DFT results

v2-sregTM predicts that tetragonal Pd₂Zr (space group I4/mmm, tetragonal) has an electronic density of states near the Fermi level (within about 0.4 eV) of 0.562 states/eV per atom.